| Formula | Space group | System | Theory | Remark | Result |
|---|---|---|---|---|---|
| Al4GaB5P8As2 | Cm | - | PBEsol | doubtful: it relaxed to a cell whose proportions differ from the given one's by over 8% | density of states within about 0.4 eV of the Fermi level 0.093 states/eV per atom; energy of mixing from Al2Ga3P4As and Al2B3P4As in the R3m structure 54.62 meV/atom |
| intermetallic PtAu2 | I4/mmm, #139 | - | revTPSS | - | density of states within about 0.4 eV of the Fermi level 0.481 states/eV per atom |
| YB6 | Pm-3m | (110) surface, 14.4 Å film | r2SCAN | - | surface energy 2.84 J/m2 |
| SrMgSe2 | R-3m | - | r2SCAN | - | lattice constant a 4.154 Å; lattice constant c 20.38 Å |
| palladium germanide Pd7Ge | Fm-3m, #225 | neutral Pd-site vacancy (V_{Pd}) (next to 12 Pd), 32-atom cell, Pd-rich | vdW-DF2 | - | formation energy 0.77 eV |
| copper zinc gallium selenide Cu2ZnGa2Se5 | Cm, #8 | - | HSE06 | - | computed band gap 0.99 eV |
| Sr2MgRhO6 | I4/m | (100) surface, 8.3 Å film | PBEsol | not the ground state; doubtful | surface energy 1.24 J/m2 |
| rhodium cobalt phosphide RhCoP | P4/nmm, #129 | (100) surface plane, 3.5 Å film | PBEsol+DMFT | - | largest lasting moment of a d shell in the paramagnet 0.472 μB; largest instantaneous moment of a d shell 1.445 μB; mass enhancement of the quasiparticles 1.630 |